First-principles data

When Ba3SrBe2As4 (space group Cm) is calculated with HSE06 hybrid DFT, the energy of mixing from Sr2BeAs2 and Ba2BeAs2 in the Cmc21 structure is 8.022 meV/atom.